Calculated properties

| Crystal | Symmetry | Method | Mean ε2 over 800–2500 nm (interband only, no Drude term) |
|---|---|---|---|
| Sc2Ni2Sn | Immm, #71 | r²SCAN | 29 |
| LaNiGa6 | P4/mmm | r²SCAN | 37 |
| Sc4SiCSb | Cmcm | r²SCAN | 16 |
| Y2Ir12Si7 | P-3 | r²SCAN | 32 |
| Ti2CrSi2 | P4/mbm, #127 | r²SCAN | 33 |
| Nb2PdAl3 | P63/mmc, #194 | r²SCAN | 45 |
| V5Mo2Ir | I4/mmm, #139 | r²SCAN | 54 |
| Pd3PtSi4 | Pm, #6 | r²SCAN | 17 |